Computed values

We ran BEEF-vdW on Mg3ZrIr4 (space group P4/mmm) and found that its DOS within ~0.2 eV of E_F is 0.364 states/eV per atom.